Calculated properties

Formula, Symmetry, Case, Theory, Remark, Result
monoclinic MoReS4, Pm, -, r²SCAN+D3(BJ), -, mean spacing of the layers 6.114 Å
hexagonal LiFeN, P6_3mc, -, PBEsol, -, bulk modulus 108 GPa
cubic Si3Ge5, P-43m, "neutral Si_Ge defect (next to 4 Ge), calculated in a cell of 32 atoms", PBE, -, computed widest gap near the Fermi level 0.363 eV; computed gap between filled and empty levels 0.363 eV
monoclinic Y3LuO6, Cm, -, PBEsol, -, mean electronic relative permittivity 4.533; long-wavelength refractive index (mean over directions) 2.129
ZrWN2, P-6, "Bi substituting for Zr (3-fold site), 16.7% Bi", r²SCAN, -, lattice constant a 5.325 Å; lattice constant c 5.851 Å; mean distance from the doped site to its 3 nearest neighbours 2.361 Å; change in volume per atom 1.784 %
monoclinic Pd2TeS3 (001), P2_1, 18.6 Å slab, PET-OMat-S (machine-learned potential), "doubtful: the cells may differ in a second way, such as a distortion that only some of them made, so their differences needn't come from the stated change", surface energy -0.40 J/m²
InAlS3, P63/mmc, "neutral S vacancy (3-fold site), 30-atom cell, from the pure elements", MACE-MPA-0 (machine-learned potential), -, formation energy 3.14 eV
trigonal MgSiN2, P3m1, -, PBE, -, highest zone-centre vibration of the computed cell 1025 cm⁻¹
tetragonal GeSi9, I-4, "As_Ge defect, substituted fraction x = 1/4", PBEsol, -, lattice constant a 8.634 Å; lattice constant c 5.451 Å; mean distance from the doped site to its 4 nearest neighbours 2.433 Å; change in volume per atom -0.288 %
monoclinic Pt4SSe7, Pm, -, rev-vdW-DF2, -, density of states within about 0.4 eV of the Fermi level 0.290 states/eV per atom
WTe2, -, "Sb substituting for Te in a sheet, under +1% of biaxial strain in its plane, 12.5% Sb", HSE06, -, computed widest gap near the Fermi level 0.650 eV; computed gap between filled and empty levels 0.170 eV; net spin moment of the cell 1 μB; largest spin moment on one atom 0.164 μB
tetragonal TiVO4 (100), P-42_1m, 6.8 Å slab, PBEsol, doubtful, density of states within about 0.2 eV of the Fermi level 0.297 states/eV per atom; spin polarisation near the Fermi level 70.56 %